Compound	Space group	Theory	Volume [Å³/atom]
YAu2InAl	P4/nmm	SevenNet-l3i5 (machine-learned potential)	21.5